Calculated properties

We ran WC on the (11-20) surface plane of hR3-calcium disilicide (9.5 Å film) and found that its density of states within about 0.2 eV of the Fermi level is 0.478 states/eV per atom.
When the (110) surface plane of PtZrGe (space group F-43m, #216) (4.3 Å film) is calculated with WC, the ionization energy is 3.81 eV.
When the (11-20) surface plane of θ-tantalum mononitride (space group P-6m2, #187) (10.2 Å film) is calculated with WC (remark: doubtful: it includes the strain energy of another functional's geometry), the surface energy is 3.67 J/m².
We ran r2SCAN on $\mathrm{Vac_{Cs}}^{×}$ in SnCs$_2$BrI$_5$ (space group I4mm, #107) (36-atom cell, from the pure elements) and found that its formation energy is 4.77 eV.
When the (11-20) surface plane of PtFeSi$_4$ (space group R-3m, #166) (3.8 Å film) is calculated with PBE (remark: doubtful), the work function is 4.69 eV.
We ran r2SCAN on Zn$_2$BeS$_2$Te (space group Imm2, #44) and found that its calculated band gap is 1.87 eV.
When a sheet of WSSe (space group R3m, #160) (1 layer) is calculated with LDA (remark: doubtful), the electron effective mass is 0.66 electron masses.
We ran PBE on $\mathrm{Vac_{Mn}}^{×}$ in C1b PtMnSb (24-atom cell) and found that its density of states within about 0.4 eV of the Fermi level is 0.430 states/eV per atom, its spin polarisation near the Fermi level is 28.02 %, its net spin moment of the cell is 26.86 μB and its largest spin moment on one atom is 3.824 μB.
When a (001) film of Ag$_2$Mg (about 10 Å thick ({0001} on the underlying hexagonal axes)) is calculated with PBEsol, the work function is 4.23 eV.
We ran MACE-MPA-0 (machine-learned potential) on PbZrSi$_3$Ge$_5$ (space group Imm2, #44) and found that its formation energy is 0.20 eV per atom.
We ran PBEsol on the (100) surface plane of Rh$_3$Te$_2$ (space group Cmcm, #63) (7.4 Å film) and found that its mean distance to the nearest neighbour is 2.550 Å, its distance between the film's outermost nuclei is 6.206 Å and its shortest distance between two atoms is 2.520 Å.
When the (10-10) surface plane of wurtzite gallium(III) antimonide (space group P6$_3$mc, #186) (7.5 Å film) is calculated with PBE+D3(BJ), the ionization energy is 4.52 eV. As measured, GaSb (F-43m) has an ionisation energy of 4.76 eV.